DFT results

B7NSb6 (R3) / TASK / mh* (harmonic average over directions): 0.719 m_e
RhV (P2/m, monoclinic) / LDA / computed energy gap: 0.00 eV
Ge₂LuO₈Ta (I4̄, tetragonal) / PBEsol / incompressibility: 219 GPa
Sr3La2O5Te (P4/mmm) / M11-L / absorption edge at α = 10 μm⁻¹: 3.535 eV / reflectance at 589 nm: 16.11 % / refractive index at 589 nm: 2.336 / k at 589 nm: 0.099 / refractive index at 193 nm: 1.784 / k at 193 nm: 1.518
NbRu2Pt (P4/mmm) / PBEsol / E_f: -0.41 eV/atom
AlGaO₈Sb₂ (P2, monoclinic) / r2SCAN (remark: without LO-TO splitting) / ω_max(Γ): 794 cm-1
W2MoS5Te (P3m1) / rVV10 (remark: doubtful: the gap is so narrow that the bands may be inverted) / mh* (harmonic average over directions): 1.004 m_e
AlB₄Zn (P6/mmm, hexagonal) / MACE-MPA-0 (machine-learned potential) (remark: without LO-TO splitting) / ω_max(Γ): 710 cm-1
CuGaS₂ (Cc, monoclinic) / LDA / computed min. direct gap: 0.822 eV; vs measured: CuGaS2 (chalcopyrite, I-42d): band gap = 2.43 eV (300 K)
Ag₂CaGe₂ (I4/mmm, tetragonal), +1% uniaxial strain along [110] / PBEsol / lowest optical phonon frequency at Γ (imaginary shown as negative): 60.25 cm-1
Co₃MoRu₃Ti (P4mm, tetragonal) / WC / N(E) within ~0.2 eV of EF: 1.159 states/eV per atom
AuCaNi (Imma, orthorhombic) / AM05 (remark: doubtful: it includes the strain energy of another functional's geometry) / E_f: -0.41 eV/atom
ilmenite-type LiNbO3 (R-3), +2% biaxial strain in the (11-20) plane, other dimensions held / r2SCAN / computed min. direct gap: 4.377 eV; vs measured: unstrained LiNbO3 (R3c): smallest direct gap = 4.3 eV (single crystal, 298 K, direct transition)
AuSn2Bi3 (Cc) / r2SCAN+rVV10 / atomic volume: 36.5 Å³ per atom
CaLi₂SSiTe₃ (Cm, monoclinic) / mBEEF (remark: doubtful: it relaxed to a cell whose proportions differ from the given one's by over 8%) / CBM effective mass: 0.45 m_e
In₂MgSrZn₂ (P3̄m1, trigonal), on the lattice of SrMgAg2Zn2 / HSE06 / computed energy gap: 0.00 eV
NbReSeTe3 (P3m1) / HSE06 / N(E) within ~0.2 eV of EF: 0.377 states/eV per atom / highest spin magnetic moment among all atomic sites: 0.834 μ_B
CuMoRhW (Pmmm, orthorhombic) / PBEsol / N(E) within ~0.2 eV of EF: 0.937 states/eV per atom / average Fermi velocity: 3.611 10⁵ m/s / Voigt–Reuss–Hill shear modulus: 98.23 GPa / polycrystalline Young's modulus (Hill): 262.9 GPa / unscreened plasma energy averaged over polarisation directions: 5.970 eV / directionally averaged resistivity–mean free path product: 6.652 10⁻¹⁶ Ω m²
S₃Se₅Sn₃W (P3m1, trigonal) / r2SCAN+rVV10 / E_f: -0.42 eV/atom
NbTaTi (I4mm, tetragonal) / LDA (VWN) / computed energy gap: 0.00 eV
Ga₃MgSr (I4̄m2, tetragonal) / HSE12 / computed energy gap: 0.00 eV
O₁₁V₂W₂ (R3̄m, rhombohedral) / rVV10 / E_f: -2.25 eV/atom
Al₄N₅Sc (I4/m, tetragonal) / PBEsol / E_f: -1.43 eV/atom
Ba2La2O2S3 (C2/m), on the lattice of Sr2La2O2S3 / r2SCAN / static k value: 13.0